Calculated properties

We ran a mean-field microkinetic model on rev-vdW-DF2 (worse than guessing on published processes) on CoAl-on-CoAl(110) ALD (thermal, Al/Co-terminated starting surface, Co(CH2CHCH2)(CO)3 → Al(N(CH3)2)3 → H2) (doses: 10 Pa for 2 s then 100 Pa for 10 s then 100 Pa for 10 s, with 5 s purges) (remark: this model missed its lab check; growth from the precursor alone may be false; the model has no sink for the precursor's carbon, so any that stays limits growth; self-limited growth, off the film's composition, with solid Al2O3 favoured; not yet steady) and found that its net Al loading per cycle at T = 100 °C is 0.00 atoms/nm² and its net Co loading per cycle at T = 100 °C is 0.18 atoms/nm².

When an O atom (bonded to 2 Ga and 1 Zn; 3.06 Å from the defect) at an O vacancy holding two H (charge 0; as two H on metals; the missing O was bonded to 3 Ga; nearest metals Ga at 1.6 Å, Ga at 2.2 Å, Ga at 3.1 Å, Zn at 3.2 Å and Ga at 3.3 Å) in Ga-Zn-O in the amorphous phase (Ga:Zn at. ratio 2:1) is calculated with HSE06 on r²SCAN geometries (remark: such values missed their lab check; a learned potential made the glass; the sign means little, as η is near 1), the ¹⁷O C_Q is 5.50 MHz.

We ran rev-vdW-DF2//r²SCAN+rVV10 on H2O adsorbed on α-quartz SiO2(10-10) with 7.6 vicinal silanols per nm² (coverage 0.76 per nm², intact) (remark: the same calculation in r2SCAN+rVV10 missed its lab check) and found that its E_slab+ads − E_slab − E_ads,free is -0.60 eV.

When the reaction O-H* + Ru(C6H6)(chd) → O-Ru(C6H6)(chd·H)* (Ru(C6H6)(chd) = (benzene)(1,3-cyclohexadiene)ruthenium) on a-WO3 surface (4.1 OH nm⁻²) representing the native oxide of tungsten (1.46 nm² cell, gas at 10 Pa) is calculated with transition-state theory on rev-vdW-DF2//r²SCAN+rVV10 (remark: this method missed its lab check on sticking probabilities; a lower path may exist; one patch of a glass that a learned potential made; the saddle may be that of another motion), the activation energy of the reaction from the adsorbed state, from the local Arrhenius slope at 250 °C is 0.22 eV, the lg(k/s⁻¹) for the reaction starting from the adsorbed state, 250 °C is 10.6, the log10 of the rate constant of the reverse reaction in s⁻¹ at 250 °C is 11.2 and the log10 of forward reaction events per site per second at 250 °C, disregarding the reverse reaction is 3.5.

When one Hf adatom on unsupported graphene with a double vacancy whose 4 dangling bonds are each capped by one H is calculated with HSE06+rVV10 on r²SCAN+rVV10 geometries (remark: the same calculation in r2SCAN+rVV10 missed its lab check; a lower state that displaces an atom of the sheet isn't counted), the binding energy at the most stable site, relative to the free atom (positive = bound) is 3.76 eV and the most favorable site energy, adatom on the perfect sheet as reference is -2.14 eV.

When the reaction Al(CH3)Br* → AlBr* + CH3* on W(110) is calculated with harmonic transition-state theory on r²SCAN+rVV10//rev-vdW-DF2 (remark: the same calculation in rev-vdW-DF2 missed its lab check on barriers; the barrier may be far too high, as the path may not begin at the reactant's lowest pose; no saddle, as the path falls straight to the products), the log10 of the reverse reaction rate per site in s⁻¹ at unit coverages and 300 °C is 7.6.

We ran rev-vdW-DF2 on the reaction RhO(MeCp)* → RhO* + (MeCp)* on Rh(111) (remark: this method missed its lab check; close to its periodic image, so may depend on the cell's size; DFT didn't follow the whole path) and found that its energy barrier for the surface reaction from the adsorbed initial state is 0.70 eV.

We ran transition-state theory on HSE06-D3(BJ)//r²SCAN+rVV10 on the reaction GeCl2(g) + Cl* → GeCl3* (insertion in a surface bond) at a surface Si atom on (110) face of silicon capped with chlorine atoms (1.25 nm² cell) (remark: not checked against measurements; includes the strain of a crowded layer) and found that its log10 r (r in s⁻¹ per free site), from the gas phase at 1 Torr and 400 °C is -11.2, its log10 r (r in s⁻¹ per free site), from the gas phase at 1 Torr and 600 °C is -8.3, its log10 r (r in s⁻¹ per free site), from the gas phase at 1 Torr and 800 °C is -6.5, its log10 r (r in s⁻¹ per free site), from the gas phase at 1 Torr and 1000 °C is -5.2, its log k (base 10, s⁻¹) referenced to the adsorbed state, T = 400 °C is -3.6 and its log k (base 10, s⁻¹) referenced to the adsorbed state, T = 600 °C is -0.1.

We ran rev-vdW-DF2 on CH3C(C)C(C)CHCHCC adsorbed on Ru(0001) and found that its smallest bond length between C of the adsorbate and Ru of the surface is 1.93 angstrom and its length of the longest C-C bond within the adsorbed species is 1.50 angstrom.

When the gas-phase reaction FeCpEt(CO)2 → FeCp(CO)2 + Et is calculated with ωB97M(2)//PBE0-D3(BJ) (remark: far from the other functionals), the reaction enthalpy for bond cleavage at 298 K is 238.5 kJ/mol.

When D513 Cu2Al3(11-20) under a thin melt-quenched SiO2 layer (layer of 38 atoms per nm², mean of 2 samples, 142 Å² surface cell) is calculated with r2SCAN meta-GGA (remark: not checked against measurements; a learned potential made the layer; a wider cell would probably scatter more), the share of surface-reflected electrons that conserve k∥ is 0.49 and the interband reflection probability of electrons is 0.28.

We ran r²SCAN ΔSCF on r²SCAN+rVV10 geometries on a C atom (bonded to H and 2 C, and to Co of the surface; one of 2 alike) of intact adsorbed CpH on pristine CoSi2(111) terminated by a complete Si–Co–Si triple layer (coverage 0.91 per nm²) (remark: not checked against measurements) and found that its core-level C 1s binding-energy shift (relative to C bonded to H and 2 C in gaseous CpH, 1.35 and 1.46 Å from its heavy neighbours, after adding the adsorbate-free surface's work function) is -1.04 eV, its initial-state part of the C 1s shift (relative to C bonded to H and 2 C in gaseous CpH, 1.35 and 1.46 Å from its heavy neighbours, after adding the adsorbate-free surface's work function) is 2.16 eV and its final-state (screening) part of the C 1s shift (relative to C bonded to H and 2 C in gaseous CpH, 1.35 and 1.46 Å from its heavy neighbours, after adding the adsorbate-free surface's work function) is -3.20 eV.

We ran r²SCAN on HSE06 geometries on Cu on Ti's site in anatase TiO2 [I41/amd] (charge +2, spin 5/2, about Cs symmetry, nucleus: Ti with 6 O at 1.83 to 2.32 Å, 3.33 Å from the atom with the most spin) (remark: a lower, rearranged state exists) and found that its spin density integrated over the atom's Voronoi cell is -0.040 electrons.

When the splitting of the Si–Si bond of the SiGe model cluster Si(GeH3)2(OH)-SiH3 on reaction with the F⁻ anion under aqueous conditions (3 further explicit waters, etchant at 1 mol/L, associative path) is calculated with ωB97M-V/C-PCM//B3LYP-D4 (remark: this method missed its lab check), the Gibbs free energy of the reactant complex relative to the separated reactants at 25 °C is 20.4 kJ/mol, the ΔG of TS1 for Si-F bond formation at 25 °C with respect to the separate reactants is 29.1 kJ/mol, the free energy of intermediate 1 (adduct) at 25 °C with respect to the separated reactants is 18.6 kJ/mol, the ΔG_TS2 (Si-Si breaking, T = 25 °C, relative to the free reactants) is 61.3 kJ/mol, the free energy of intermediate 2, with the bond cleaved and a new group on the centre, relative to the isolated reactants at 25 °C is 51.4 kJ/mol and the relative Gibbs energy of the post-reaction complex (25 °C, separated reactants as zero) is -61.4 kJ/mol.

We ran RPBE on a single Ir adatom at an A step (with a square microfacet), with Sn in every second site of its edge, of Ir(111) (remark: the adatom is metastable, as it's lower once it enters or rearranges the surface; the added element's arrangement is assumed) and found that its step-foot site energy referenced to the terrace is -1.221 eV.

When gaseous Rh(SiH3)2(acac)(cod) (acac: acetylacetonate, cod: 1,5-cyclooctadiene) is calculated with ωB97X-D3(BJ), the electric dipole moment is 3.73 D.

We ran ωB97X-D3(BJ) on vapor-phase SiH2 insertion into a bond of CrO2Cl2 producing CrO2(SiH2Cl)Cl and found that its Cr–Cl bond distance (reacting bond, first reactant) is 2.11 angstrom, its Mayer bond index for the Cr-Cl bond that reacts in the first reactant is 1.05 and its Hirshfeld stockholder charge of the first reactant's chromium atom is 0.70 e.

When CH3C(CH2)NH2* → CH2C(CH2)NH2* + H* on Cu(111) is calculated with harmonic transition-state theory on RPBE//rev-vdW-DF2, the log₁₀ of the forward rate constant kf (s⁻¹) at 200 °C is -2.0, the log₁₀ of the forward rate constant kf (s⁻¹) at 300 °C is 0.4, the log₁₀ of the forward rate constant kf (s⁻¹) at 400 °C is 2.2, the log10 of the reverse reaction rate per site in s⁻¹ at unit coverages and 300 °C is 7.6 and the reactive sticking coefficient at 300 °C (log10) is -17.0.

We ran vdW-DF2 on InCl3 adsorbed on bare RuAl(110) (coverage 1.00 per nm², reacted: split into InCl (on Ru) and 2 × Cl (on Al and Ru), 2 In-Cl bonds opened) (remark: the same calculation in r2SCAN+rVV10 missed its lab check; counts from the monomer, though the vapour can be largely dimers) and found that its reactive chemisorption energy, gas-phase reference (negative = exothermic) is -3.22 eV.

When MoF6* dissociation to MoF5* + F* over the hexagonal MoSi2(10-11) surface with Si termination is calculated with rev-vdW-DF2 (remark: this method missed its lab check; the surface itself rearranges), the energy barrier for the surface reaction from the adsorbed initial state is 0.50 eV and the transition-state energy relative to the gas-phase reactant is -1.32 eV.

When the gas-phase reaction [Zn(OMe)2]2 → 2 Zn(OMe)2 is calculated with a collision-limit estimate on ωB97M-V//PBE0-D3(BJ) (remark: not checked against measurements), the upper bound on log10(k∞/s⁻¹) at 200 °C is -0.5, the upper bound on log10(k∞/s⁻¹) at 300 °C is 2.8 and the upper bound on log10(k∞/s⁻¹) at 400 °C is 5.1.

We ran HSE06 hybrid DFT on GaN (wurtzite), Ca content 25% and Sn content 25% of cation sites (stress-free, one quasi-random Ga24Ca12Sn12N48 cell) (remark: not checked against measurements) and found that its vL along c at constant D is 6.57 km s⁻¹.

When an H atom (neighbours In at 2.05 Å (which has 6 O), In at 2.19 Å (5 O); nearest O at 1.81 and 2.40 Å) at an O vacancy holding two H (charge +1; as two H on metals; the missing O was bonded to 1 In and 2 Ga; nearest metals Ga at 1.8 Å, In at 2.4 Å, In at 3.1 Å, Ga at 3.3 Å and Ga at 3.4 Å) in amorphous In-Ga oxide (In:Ga = 1:2) is calculated with r2SCAN meta-GGA (remark: a learned potential made the glass; this form is never the stable one in HSE06), the l = 0 component of the spin population in the atom's PAW augmentation sphere is 0.204 electrons.

We ran HSE06 on r²SCAN geometries on an O atom (bonded to 1 In and 3 Ga; to 1 In and 2 Ga without the defect; 2.47 Å from the defect) at interstitial H (charge -1; as H on metal; nearest metals Zn at 1.7 Å, Ga at 1.9 Å, Zn at 2.6 Å, Ga at 2.9 Å and In at 3.0 Å) in amorphous In-Ga-Zn-O (In:Ga:Zn = 1:2:1) (remark: such values missed their lab check; a learned potential made the glass; usually not the lowest form at this charge; includes a lasting rearrangement of the glass) and found that its ¹⁷O C_Q is 3.72 MHz.